Simulation summary

Task: estimate the vdW-DF-cx result for Zr2N (space group Pnnm, no. 58).
Answer: volume 15.9 Å³ per atom

Q: What does HSE06 give for NbFePt2 (space group P4/mmm)?
A: The ΔE_f is -0.57 eV per atom.

Task: estimate the BEEF-vdW result for ordered RbGaSi0.5Ge0.5 (space group P-6m2, no. 187) ((0001) plane strained biaxially by +1%).
Answer: min. optical phonon freq. at Γ (imag. as negative) 29.37 cm⁻¹

Q: What does HSE06 give for Ta2W2Ag (space group I4/mmm, no. 139)?
A: The min. optical phonon freq. at Γ (imag. as negative) is 99.14 cm⁻¹.